crystal & system & method & remark & result \\
\hline
a C dangling bond (backed by three Si) near the interface of SiO2 on 4H-SiC(11-20) & 0.8 Å into the 4H-SiC from interface 2, total charge 0, reaction: C• + H2 → C-H + H & LC-ωPBE & one path at one site in one model; the same calculation in HSE06 missed its lab check & forward barrier 0.97 eV; reverse barrier 0.86 eV; reaction energy (final less initial state) 0.11 eV \\
Si dangling bond with two Si and one O back bonds near the Si(001)/SiO$_{2}$ interface & 1.2 Å into the Si from interface 1, total charge 0, reaction: Si• + H2O → Si-OH + H & r²SCAN+rVV10 & one path at one site in one model; the released atom ends up bonded, not free; an end point may not be fully relaxed; more than one step, with one saddle converged; the path dips below its start; not checked against measurements & forward barrier 0.55 eV \\
a regular In-O bond near the interface of amorphous SiO2 on amorphous InGaZnO4 (model 2) & 0.2 Å into the amorphous SiO2 from interface 2, total charge 0, reaction: In-O + H2 → In-H + H-O & RPBE & one path at one site in one model; may include a change elsewhere in the stack; not checked against measurements & forward barrier 1.21 eV; reverse barrier 0.27 eV; reaction energy (final less initial state) 0.94 eV \\
oxygen vacancy near the Si$_{4}$O$_{5}$N$_{2}$/Si(001) interface & 0.3 Å into the amorphous Si4O5N2 from interface 1, total charge 0, reaction: Si-Si + H2O → Si-OH + H-Si & HSE06 & one path at one site in one model; an end point may not be fully relaxed; more than one step, with one saddle converged; the path dips below its start; not checked against measurements & forward barrier 0.53 eV \\